DFT results

With DFT-PBEsol, we obtain for a hafnium germanate(001) slab in I4$_1$/a, #88 (5.2 Å thick layer) a calculated E$_{gap}$ of 3.41 eV.